DFT results

According to RPBE on r2SCAN geometries, amorphous Ru37Ta37N26 with one Ta atom replaced by Re (site average) (remark: not checked against measurements; a learned potential made the glass; only 2 sites gave a value; sites were chosen for an easy hop of the host's atom) has a barrier to hop into a neighbouring Ta vacancy of 1.51 eV.

At the PBEsol on r2SCAN geometries level, amorphous TaC with one Ta atom replaced by Ge (site average) (remark: not checked against measurements; a learned potential made the glass; sites were chosen for an easy hop of the host's atom) shows a barrier to hop into a neighbouring Ta vacancy of 0.26 eV.

According to DFT (r2SCAN), amorphous Ta50C25N25 with one Ta atom replaced by Pd (site average) (remark: not checked against measurements; a learned potential made the glass; some hops end in hardly any well; sites were chosen for an easy hop of the host's atom) has a barrier to hop into a neighbouring Ta vacancy of 0.20 eV.

At the DFT (r2SCAN) level, Sn on Ta's site in amorphous Ta4N (mean over sites) (remark: not checked against measurements; a learned potential made the glass; other atoms move most in some hops; some hops don't start from their lowest state; only 2 sites gave a value; sites were chosen for an easy hop of the host's atom) shows a barrier to hop into a neighbouring Ta vacancy of 1.07 eV.